Computed values

r²SCAN+rVV10 predicts that VO2F [Pbcm, orthorhombic] has a number of 3d electrons per vanadium atom in filled states of 2.9, a band center ε_3d − E_VBM of occupied V states of -2.97 eV, a number of 2p electrons per oxygen atom in filled states of 4.6, a band center ε_2p − E_VBM of occupied O states of -1.79 eV, a number of 2p electrons per fluorine atom in filled states of 5.5 and a band center ε_2p − E_VBM of occupied F states of -3.01 eV. r²SCAN+rVV10 gives In4MgAgSe8 [R3m, rhombohedral] a shortest Ag–Se bond length of 2.55 Å, a shortest In–Se bond length of 2.61 Å and a shortest Mg–Se bond length of 2.67 Å. r²SCAN+rVV10 predicts that ZnK4As2 [R-3m, rhombohedral] has a dE_g/dP of 128 meV/GPa, a calculated ∂Eg/∂(ln V) of -2.27 eV, a calculated derivative of the smallest direct gap with respect to ln V of -2.43 eV and a bulk modulus of 17.7 GPa. r2SCAN gives AlAgZr [Pnma, orthorhombic] a DOS(EF) of 0.34 per eV per atom. r2SCAN gives Pt2MgScSr [I-4m2, tetragonal] a formation enthalpy of -0.98 eV/atom. r²SCAN+rVV10 gives Tl3GeTe3 [P-1] a formation enthalpy of -0.28 eV/atom. r2SCAN gives Ga2MnSc3 [Cmmm, orthorhombic] a magnetic Curie temperature of 636 K, a T_MFA of 880 K, a θCW of 880 K and a magnon band width of 243 meV. r2SCAN gives the 119Sn Mössbauer spectrum of Ba2PdGa3Sn4 [P-4m2] a mean IS (vs. CaSnO3 or SnO2) of 2.18 mm/s. r2SCAN predicts that Cu3Sc2Si [P63/mmc, hexagonal] has a Cu quadrupolar coupling magnitude of 14.4 MHz, a highest ν_NQR(Cu) of 7.25 MHz, an electric field gradient Vzz at Si of 1.03 ×10²¹ V/m² and a (Vxx − Vyy)/Vzz at the Si site of 0.00. r2SCAN predicts that MnCo2Ge [P4/mmm, tetragonal] has an elastic shear modulus of 104 GPa, an E of 267 GPa, a Poisson ratio of 0.29, a ρ of 8.79 g/cm^3, a bulk modulus of 208 GPa and a universal anisotropic index of 0.81. r²SCAN+U predicts that CrFe4Li3O8 [C2/m, monoclinic] has a μ_Cr of -2.44 μ_B. r2SCAN gives CaFe6Ge6 [P6/mmm] a number of 3d electrons per iron atom in filled states of 6.8, an EF-referenced center of mass of the occupied Fe 3d partial DOS of -2.85 eV, a number of 4s electrons per germanium atom in filled states of 1.5, an EF-referenced center of mass of the occupied Ge 4s partial DOS of -9.19 eV, a number of 4p electrons per germanium atom in filled states of 3.1 and an EF-referenced center of mass of the occupied Ge 4p partial DOS of -3.88 eV. r2SCAN gives Ba2Au3Si [Pmm2] a reflectivity (450 nm) of 41 %, a reflectivity (550 nm) of 48 %, a reflectivity (633 nm) of 54 % and a reflectivity (650 nm) of 54 %. r²SCAN+rVV10 gives C16H20O2P2 [P21/c, monoclinic] a valence-band separation Ev1 − Ev2 of 0.00 eV. r2SCAN gives GaCu4P10 [R3m, rhombohedral] an ε″ (interband, 3 eV) of 12 and an ε″ (interband, 5 eV) of 13. r²SCAN+U predicts that ordered Ba0.125Sr0.875MoO3 [P2, monoclinic] has a hole effective mass along b of 1.3 m0 and an effective hole mass along the crystallographic c axis of 1.4 m0. r2SCAN gives La2GeN [Cmcm] a shortest La–N bond length of 2.35 Å and a Ge–Ge nearest-neighbor distance of 2.56 Å. r2SCAN gives RhNbAs [Pnma, orthorhombic] an atomic volume of 15.4 Å³/atom. r2SCAN gives Sn2Pt3 [Cmcm, orthorhombic] a DOS(EF) of 0.35 per eV per atom. r2SCAN predicts that Ga9Ni2Sr [P6/mmm, hexagonal] has a formation enthalpy of -0.30 eV/atom. r2SCAN gives Fe4WTi [F-43m, cubic] a colour parameter L* of 82, an a* value of -1, a CIELAB b* of 3 and a metric chroma C*ab of 3. r2SCAN gives AlNi5Y [Pnma, orthorhombic] an electric field gradient Vzz at Y of 2.68 ×10²¹ V/m², a (Vxx − Vyy)/Vzz at the Y site of 0.32, an electric field gradient Vzz at Al of 0.98 ×10²¹ V/m², a (Vxx − Vyy)/Vzz at the Al site of 0.39, an Al quadrupolar coupling magnitude of 3.47 MHz and a highest ν_NQR(Al) of 1.01 MHz. r2SCAN gives Al4AuBa3 [Pmmn, orthorhombic] an ε″ (interband, 0.5 eV) of 30, an ε″ (interband, 0.75 eV) of 25, an ε″ (interband, 1 eV) of 26, an ε″ (interband, 1.25 eV) of 25, an ε″ (interband, 1.5 eV) of 20 and an ε″ (interband, 2 eV) of 17. r²SCAN+rVV10 gives Bi4Sn2In5 [P2/m, monoclinic] an ωp of 4.88 eV, a vF,rms of 8.50 ×10⁵ m/s, a ρλ of 19.6 ×10⁻¹⁶ Ω m², a ħω_p,min of 3.45 eV, a largest principal plasma frequency of 5.97 eV and a ρλ product along the best axis of 13.2 ×10⁻¹⁶ Ω m².